Computed values

## hexagonal Hf$_6$RuSb$_2$ (hafnium ruthenium antimonide) [P-62m]
r2SCAN meta-GGA results
shear modulus G: 66 GPa
Young's modulus E: 171 GPa

## orthorhombic intermetallic La$_2$Ni$_4$Zn$_5$ [Fmmm]
r2SCAN meta-GGA results
shear modulus G: 36 GPa
Young's modulus E: 97 GPa

## orthorhombic Li$_2$BaTe$_2$ (lithium barium telluride) [Pnma]
r2SCAN meta-GGA results
shear modulus G: 18 GPa
Young's modulus E: 44 GPa

## ScTi2N [Cmmm]
r2SCAN meta-GGA results
shear modulus G: 74 GPa
Young's modulus E: 186 GPa

## orthorhombic Ba$_2$CaP$_2$ (barium calcium phosphide) [Ibam]
r²SCAN+rVV10 results
shear modulus G: 16 GPa
Young's modulus E: 42 GPa

## orthorhombic LiVSiO$_4$ [Cmcm]
r²SCAN+U+rVV10 results
shear modulus G: 84 GPa
Young's modulus E: 214 GPa

## rhombohedral La$_2$ZnNiO$_6$ (lanthanum zinc nickel oxide) [R-3]
r²SCAN+U results
shear modulus G: 62 GPa
Young's modulus E: 166 GPa

## cubic AcB$_6$ (actinium boride) [Pm-3m]
r2SCAN meta-GGA results
shear modulus G: 157 GPa
Young's modulus E: 364 GPa